Computed values

With ωB97X-D3(BJ), we obtain for the metathesis reaction IrCl(CO)3 + Al(C2H5)3 → Ir(C2H5)(CO)3 + Al(C2H5)2Cl in the gas phase a length of the newly formed Ir–C bond in the first product of 2.15 Å, a Mayer's bond order for the new iridium-carbon bond in the first-listed product of 0.77, a Hirshfeld stockholder charge on the first product's iridium atom of -0.01 e, a length of the new aluminum–chlorine bond in the second reaction product of 2.11 Å, a MBO(Al–Cl) for the new bond in the second product of 1.14 and a Hirshfeld charge at the Al center of the second product of 0.56 e.
With ωB97X-D3(BJ), we obtain for the reactant complex of the gas-phase ligand exchange Ir(CH2CHCHCH2)Cp + AlCl3 → Ir(CH2CHCHCH2)Cl + AlCpCl2 (multiplicity = 1) a distance between the Ir and C atoms whose bond is broken in the reaction of 2.20 Å, an Ir-C MBO (bond broken on reaction) of 2.27, a distance between the Al and Cl atoms whose bond is broken in the reaction of 2.15 Å, an Al-Cl MBO (bond broken on reaction) of 1.05, an Ir–Cl distance (bond formed in the reaction) of 3.73 Å and a MBO of the Ir–Cl bond that forms in the reaction of 0.00.
With ωB97X-D3(BJ), we obtain for the product complex of the gas-phase silylation Ir(EtCp)(CO)2 + SiH4 → Ir(SiH3)(CO)2 + EtCpH (singlet; EtCpH: 1-ethylcyclopentadiene) a distance between the Ir and C atoms whose bond is broken in the reaction of 2.17 Å, an Ir-C MBO (bond broken on reaction) of 2.06, a distance between the H and Si atoms whose bond is broken in the reaction of 2.97 Å, a H-Si MBO (bond broken on reaction) of 0.00, an Ir–Si distance (bond formed in the reaction) of 2.40 Å and a MBO of the Ir–Si bond that forms in the reaction of 0.80.